Fe₂Co₃Pt (No. 65), -3% biaxial strain in the (001) plane by PBE => density of states N(E) averaged over approximately E_F ± 0.2 eV 0.942 states/eV per atom, spin polarization near E_F -66.36 %, maximum site-projected spin moment 2.809 μ_B, strain energy E_s 4.709 meV per atom, mean in-plane stress σ_∥ (positive = tensile) 0.166 GPa
K₂CdSiSe₄ (No. 82) by PET-MAD-S 1.6 (machine-learned potential) => cell volume per atom 29.8 Å^3/atom
CaPbO₃ (No. 140) by PBEsol (remark: without LO-TO splitting) => top zone-centre optical mode 657 cm-1
ScGa₂AlO₆ (No. 146) by PBE (remark: without LO-TO splitting) => top zone-centre optical mode 657 cm-1
Ac₂ZnSn (No. 225), -1% biaxial strain in the (001) plane by PBEsol (remark: without LO-TO splitting) => top zone-centre optical mode 118 cm-1
delafossite CuRhO₂ (No. 166) by PET-OMAD-S (machine-learned potential) (remark: without LO-TO splitting) => top zone-centre optical mode 695 cm-1
LaNdBi₂ (No. 166), -1.5% biaxial strain in the (0001) plane by PET-OMat-S (machine-learned potential) => cell volume per atom 35.3 Å^3/atom
CoNi₄Cu₅ (No. 187), -3% biaxial strain in the (0001) plane by PBEsol => cell parameter a 2.392 Å, lattice constant c 20.93 Å, density 9.792 g/cm3, mean NN distance 2.392 Å, distance from copper to the closest atom in its first coordination shell 2.392 Å, longest Cu bond length in the first coordination shell 2.528 Å
PbS, sheet by PBE => min. optical phonon freq. at Γ (imag. as negative) 27.07 cm-1
ordered MoS₀.₅Se₁.₅ (No. 156) by GFN1-xTB (tight binding) (remark: doubtful: it relaxed to a cell whose proportions differ from the given one's by over 8%) => hole eff. mass (directional harmonic avg.) 1.253 m_0
Si₂CGe (No. 115) by PBE => cell volume per atom 15.4 Å^3/atom
rutile (TiO₂) by PBEsol => ε_s 446.4; vs measured: static permittivity = 104 (rutile, ceramic, microwave frequency)
Na₂YS₂F (No. 65), on the lattice of Na2YSe2F by SevenNet-0 (machine-learned potential) => bulk modulus B 40 GPa
ScPd₅ (No. 216) by PET-OMat-S (machine-learned potential) => formation enthalpy -0.42 eV/atom
ordered Ga₀.₅In₀.₅P₀.₅Sb₀.₅ (No. 25), +1% biaxial strain in the (001) plane by PET-OMAD-S (machine-learned potential) (remark: without LO-TO splitting) => top zone-centre optical mode 294 cm-1
WS₃ (No. 191) by MACE-MPA-0 (machine-learned potential) (remark: doubtful: it includes the strain energy of another functional's geometry) => ΔE relative to P4/ncc 109.8 meV per atom